DFT results

Compound & Space group & Case & Functional & Remark & Result \\
\hline
Mg₄La₂AuAg & Amm2 & tin on the magnesium site (next to 2 Ag, 1 Au, 5 La and 4 Mg), sublattice concentration 1/16 & GGA-PBEsol & - & electronic density of states near the Fermi level (within about 0.4 eV) 0.643 states/eV per atom \\
ordered HfSe₁.₂₅Te₀.₇₅ & P3m1 & - & rev-vdW-DF2 & doubtful: the average over energy may be far from the value at the Fermi level itself, and can even change the other way & electronic density of states near the Fermi level (within about 0.4 eV) 0.247 states/eV per atom \\
VPd12 & Im-3 & Pt substituting for Pd, 8.33% Pt & rev-vdW-DF2 & - & electronic density of states near the Fermi level (within about 0.4 eV) 1.244 states/eV per atom \\
Ni₁₀Ag₂ZnSb₃ & P4mm & intermediate pair & r2SCAN+rVV10 & - & electronic density of states near the Fermi level (within about 0.4 eV) 0.621 states/eV per atom; energy change ΔE on forming the pair from isolated defects -1.022 eV \\
CaZnGe & P6₃/mmc & - & vdW-DF3-opt2 & - & electronic density of states near the Fermi level (within about 0.4 eV) 0.265 states/eV per atom \\
beta-Mn-type Mo₃Al₂C & - & - & GGA-PBEsol & - & electronic density of states near the Fermi level (within about 0.4 eV) 0.665 states/eV per atom \\
Ti₂TaRuAl₄ & Pmm2 & scandium on the tantalum site, sublattice concentration 1/4 & r2SCAN+SOC & - & electronic density of states near the Fermi level (within about 0.4 eV) 0.645 states/eV per atom \\
Ti2TaNbC4 & I4/mmm & neutral C vacancy (next to 1 Nb, 1 Ta and 4 Ti), 32-atom cell & optB88-vdW & - & electronic density of states near the Fermi level (within about 0.4 eV) 0.322 states/eV per atom \\
BaCuSnSb & P2₁/m & neutral missing barium atom, 32 atoms per supercell & GGA-PBEsol & - & electronic density of states near the Fermi level (within about 0.4 eV) 0.408 states/eV per atom \\
CV₂ & P3̄m1 & magnesium on the vanadium site, sublattice concentration 1/18 & HSE06 & doubtful: the average over energy may be far from the value at the Fermi level itself, and can even change the other way & electronic density of states near the Fermi level (within about 0.4 eV) 0.334 states/eV per atom \\
Ta4FeCo & I422 & - & vdW-DF3-opt2 & - & electronic density of states near the Fermi level (within about 0.4 eV) 1.038 states/eV per atom \\
Y₂BiO₂ & I4/mmm & indium on the yttrium site, sublattice concentration 1/10 & r²SCAN & - & electronic density of states near the Fermi level (within about 0.4 eV) 0.128 states/eV per atom \\
BaRh2SnAs & I4mm & Sb substituting for As, 1 in 5 & GGA-PBEsol & - & electronic density of states near the Fermi level (within about 0.4 eV) 0.522 states/eV per atom \\
LuAg₅ & C2/m & - & r²SCAN & - & electronic density of states near the Fermi level (within about 0.4 eV) 0.383 states/eV per atom \\
Cu2O & P43212 & - & BEEF-vdW & - & electronic density of states near the Fermi level (within about 0.4 eV) 0.056 states/eV per atom \\
Sc₅Te₃ & P6₃/mcm & zirconium on the scandium site (8-fold site), doped with 10% zirconium & HSE06 & - & electronic density of states near the Fermi level (within about 0.4 eV) 0.582 states/eV per atom \\
Ni₆InSn & P6̄m2 & neutral carbon interstitial, 24 atoms per supercell & HSE12s & - & electronic density of states near the Fermi level (within about 0.4 eV) 0.369 states/eV per atom \\
V₃Pd₄ & P6/mmm & neutral oxygen interstitial, 28 atoms per supercell & HSE06 & - & electronic density of states near the Fermi level (within about 0.4 eV) 0.594 states/eV per atom \\
Sn₇Ge₄Si & P3m1 & neutral germanium self-interstitial, 36 atoms per supercell & GGA-PBEsol & - & electronic density of states near the Fermi level (within about 0.4 eV) 0.251 states/eV per atom \\
In2PSb & P-3m1 & neutral In-on-P antisite (site 2 of 2), 36-atom cell & v2-sregTM & - & electronic density of states near the Fermi level (within about 0.4 eV) 0.441 states/eV per atom \\
ScZrPd₄Ga₂ & P6̄m2 & - & HSE06 & - & electronic density of states near the Fermi level (within about 0.4 eV) 0.473 states/eV per atom \\
Sb₂AsTeS & C2/m & - & PBEsol+D3(BJ) & - & electronic density of states near the Fermi level (within about 0.4 eV) 0.101 states/eV per atom \\
CdSnBi₂ & I4̄2d & neutral antisite tin on the cadmium sublattice, 32 atoms per supercell & SOGGA & - & electronic density of states near the Fermi level (within about 0.4 eV) 0.238 states/eV per atom \\
Hf4SSe6Te & P3m1 & - & r2SCAN+D3(BJ) & - & electronic density of states near the Fermi level (within about 0.4 eV) 0.131 states/eV per atom \\